Formula; Method; Remark; Result
a-Al2O3–Nb3Ta interface; r2SCAN; "a learned potential made the glass; this method failed a lab check: effective work function on HfO₂"; EWF 3.98 eV
ReW on amorphous Al2O3; r2SCAN; "a learned potential made the glass; this method failed a lab check: effective work function on HfO₂"; EWF 4.03 eV
a-HfO2–NbW interface; r2SCAN; "a learned potential made the glass; this method failed a lab check: effective work function on HfO₂"; EWF 3.78 eV
Zr3Ti on amorphous HfO2; r2SCAN; "a learned potential made the glass; this method failed a lab check: effective work function on HfO₂"; EWF 3.56 eV
a-Al2O3–LaPt interface; r2SCAN; "a learned potential made the glass; this method failed a lab check: effective work function on HfO₂"; EWF 3.43 eV
Nb3Ti on amorphous Al2O3; r2SCAN; "a learned potential made the glass; this method failed a lab check: effective work function on HfO₂"; EWF 3.81 eV
a-HfO2–BeMg interface; r2SCAN; "a learned potential made the glass; this method failed a lab check: effective work function on HfO₂"; EWF 3.25 eV
a-Al2O3–Ti3Cd interface; r2SCAN; "a learned potential made the glass; this method failed a lab check: effective work function on HfO₂"; EWF 3.74 eV
Mg3Bi on amorphous SiO2; r2SCAN; a learned potential made the glass; "EWF 3.29 eV; vacuum work function of the separated metal slab 3.47 eV"
Re3Sr on amorphous Al2O3; r2SCAN; "a learned potential made the glass; this method failed a lab check: effective work function on HfO₂"; EWF 3.23 eV
a-SiO2–Au3Ca interface; r2SCAN; a learned potential made the glass; "EWF 3.42 eV; vacuum work function of the separated metal slab 2.84 eV; unrelaxed Wad 1.03 J/m²"
a-Al2O3–Pb3Ni interface; r2SCAN; "a learned potential made the glass; this method failed a lab check: effective work function on HfO₂"; EWF 4.11 eV
a-HfO2–Pb interface; r2SCAN; "a learned potential made the glass; this method failed a lab check: effective work function on HfO₂"; EWF 4.12 eV
a-ZrO2–Nb3Cu interface; r2SCAN; "a learned potential made the glass; this method failed a lab check: effective work function on HfO₂"; EWF 3.94 eV
a-HfO2–AuBa interface; r2SCAN; "a learned potential made the glass; this method failed a lab check: effective work function on HfO₂"; EWF 3.28 eV
a-ZrO2–AlCu interface; r2SCAN; "a learned potential made the glass; this method failed a lab check: effective work function on HfO₂"; EWF 3.70 eV